First-principles data

Within AMSET without the carriers' screening of phonons (r²SCAN's bands fitted to HSE06's, with spin-orbit coupling), Ag₂MgGeTe₄ (I-42m) (temperature: 600, bands: hse06, carriers: electrons, doping: 19) is found to have a Seebeck coefficient with 10¹⁹ electrons per cm³ at 600 K by AMSET of -213 μV/K.
Si2Te3 (Cm) (temperature: 600, bands: hse06, carriers: electrons, doping: 19) was studied in AMSET without the carriers' screening of phonons (r²SCAN's bands fitted to HSE06's, with spin-orbit coupling), where its Seebeck coefficient with 10¹⁹ electrons per cm³ at 600 K by AMSET equals -537 μV/K, its peak power factor with electrons at 600 K by AMSET equals 7.3 μW/(cm K²), its peak power factor with electrons at 600 K by AMSET along the best axis equals 10.9 μW/(cm K²), its ratio of the best axis's peak power factor with electrons at 600 K by AMSET to the worst axis's at that doping equals 3.8 and its peak figure of merit with electrons at 600 K for an assumed lattice equals 0.37.
Within AMSET without the carriers' screening of phonons (r²SCAN's bands fitted to HSE06's, with spin-orbit coupling), Au₂InGaTe₄ (I222) (temperature: 600, bands: hse06, carriers: electrons, doping: 19) is found to have a Seebeck coefficient with 10¹⁹ electrons per cm³ at 600 K by AMSET of -220 μV/K, a peak power factor with electrons at 600 K by AMSET of 10.2 μW/(cm K²), a peak power factor with electrons at 600 K by AMSET along the best axis of 11.8 μW/(cm K²), a ratio of the best axis's peak power factor with electrons at 600 K by AMSET to the worst axis's at that doping of 1.7 and a peak figure of merit with electrons at 600 K for an assumed lattice of 0.45.
HgZnSnTe₄ (I-4) (temperature: 600, bands: hse06, carriers: electrons, doping: 19) was studied in AMSET without the carriers' screening of phonons (r²SCAN's bands fitted to HSE06's, with spin-orbit coupling), where its Seebeck coefficient with 10¹⁹ electrons per cm³ at 600 K by AMSET equals -373 μV/K, its peak power factor with electrons at 600 K by AMSET equals 16.2 μW/(cm K²), its peak power factor with electrons at 600 K by AMSET along the best axis equals 22.9 μW/(cm K²), its ratio of the best axis's peak power factor with electrons at 600 K by AMSET to the worst axis's at that doping equals 7.3 and its peak figure of merit with electrons at 600 K for an assumed lattice equals 0.67.